DFT results

1. ZnSiN2 (P3m1): SevenNet-l3i5 (machine-learned potential) isotropic shear modulus μ (Hill approximation) 79.78 GPa, Young's modulus E in the Hill approximation 208.5 GPa, stiffness matrix element C11 295.9 GPa, stiffness matrix element C12 141.2 GPa, stiffness matrix element C13 101.1 GPa, stiffness matrix element C33 341.9 GPa
2. Ga2Zn3O6 (R3m, #160), +2% equibiaxial strain in (0001), other strain components zero: PBE E(ε) − E(0) 9.244 meV atom⁻¹, mean biaxial stress (tension positive) 6.404 GPa
3. RbNa3F4 (Cmmm, #65): PBE (remark: doubtful) hole eff. mass (directional harmonic avg.) 3.211 m₀
4. Pt2FeCuF12 (P-1, #2): PBE magnetic moment per atom 0.31 μB per atom